First-principles data

formula, space group, functional, result, measured
NaMgVCl6, P-31c, r2SCAN+U, electron density of states mass 3.0 m_e; effective density of conduction states at 300 K 1.3e+20 per cm³; distance to the next conduction band of its spin 0.00 eV; distance to the conduction bottom of the other spin 1.24 eV; hole mass 6.0 m_e; hole density of states mass 6.6 m_e, -
CdZn4Te5, P3m1, r2SCAN shifted to the HSE06 gap+SOC, refractive index at long wavelengths 2.71; electronic permittivity 7.33; refractive index at 589 nm 3.00; birefringence at long wavelengths 0.043; birefringence at 589 nm 0.088; onset of direct absorption at 1 per μm 1.85 eV, -
Pt2AuZn6, No. 12, r2SCAN, colour CIELAB (L*) 83; colour CIELAB (a*) -1; colour CIELAB (b*) 5; colour CIELAB (C*) 5, -
YPtZn2Ga, No. 44, r2SCAN, field gradient Vzz (Y) 8.44 ×10²¹ V/m²; field gradient's asymmetry (Y) 0.06; field gradient Vzz (Ga) -3.81 ×10²¹ V/m²; field gradient's asymmetry (Ga) 0.05; quadrupole coupling size (Ga) 15.7 MHz; highest NQR line (Ga) 7.88 MHz, -
Sr2H3Cl, No. 164, r2SCAN, energy above hull 17 meV/atom; cohesive energy 3.21 eV/atom; density 3.49 g/cm³, -
Sr2Pd5Au5, Pmmm, r2SCAN, nearest neighbours (Pd–Au) 2.74 Å; nearest neighbours (Sr–Au) 3.15 Å, -
Na2SnGeO5, No. 129, HSE06, calculated band gap 3.74 eV, -
Zr2MnSi2, C2/m, r2SCAN, mean Bader basin volume (Zr) 15.3 Å³; mean Bader basin volume (Mn) 13.6 Å³; mean Bader basin volume (Si) 20.0 Å³, -
V2Mo2Al3, No. 166, r2SCAN, mean Bader charge (V) 0.49 e; mean Bader charge (Mo) -1.32 e; mean Bader charge (Al) 0.55 e, -
Li2SrVCl6, No. 146, r2SCAN+U, effective density of valence states at 300 K 1.4e+21 per cm³; distance to the next valence band of its spin 0.00 eV; distance to the valence top of the other spin 2.21 eV, -
Li2Mg2(SO4)3, Pbcn, r2SCAN+SOC, r2SCAN gap with the coupling 6.53 eV, -
Y2Rh3Au, R-3m, r2SCAN, absorption of a small sphere in water (400 to 700 nm) 14 μm²/μm³; absorption of a small sphere in water (700 to 1350 nm) 4.2 μm²/μm³, -
BaSiP2, No. 122, r2SCAN+rVV10, energy above hull 38 meV/atom; cohesive energy 4.39 eV/atom; density 3.87 g/cm³, -
Na2Bi2US6, No. 12, r2SCAN+rVV10, energy of formation -1.12 eV per atom, -
Zr6C2N, P42/mnm, r2SCAN, energy of formation -0.92 eV per atom, -
Cs2BeCrSe4, No. 70, r2SCAN+rVV10, mean electron mass 2.80 electron masses, -
aluminogermanate sodalite Na4Al3Ge3O12I, -, r2SCAN+SOC, valence spin splitting 0.00 meV; conduction spin splitting 0.00 meV, -
FeC6O4Cl2·3H2O, C2/c, r2SCAN+U+rVV10, gap slope with pressure -101 meV/GPa; calculated gap slope with log volume 2.30 eV; calculated least direct gap slope with log volume 1.57 eV; log moment slope with log volume -0.15; hydrostatic bulk modulus 22.8 GPa, -
Ce5Mg8Ge8, No. 12, r2SCAN, magnetisation 0.13 T; spin polarisation at Fermi level 77 %, -
NiCrAsO6, No. 102, HSE06, calculated least direct gap 0.46 eV, -
NiPdB, No. 43, r2SCAN, interband ε2 (0.5 eV) 75; interband ε2 (0.75 eV) 51; interband ε2 (1 eV) 35; interband ε2 (1.25 eV) 26; interband ε2 (1.5 eV) 27; interband ε2 (2 eV) 17, -
TiRhAu, Cmcm, r2SCAN, states at the Fermi level 0.58 per eV per atom, -
CdSe, No. 136, r2SCAN+rVV10, electron density of states mass 0.11 m_e; effective density of conduction states at 300 K 9.5e+17 per cm³; distance to the next conduction band 1.74 eV; hole mass 1.3 m_e; hole density of states mass 2.1 m_e; effective density of valence states at 300 K 7.5e+19 per cm³, CdSe (P63mc): hole mass 0.6 m_e (density-of-states)
La2Pt3AuSi4, P-4m2, r2SCAN, colour CIELAB (L*) 73; colour CIELAB (a*) -1; colour CIELAB (b*) 3; colour CIELAB (C*) 3, -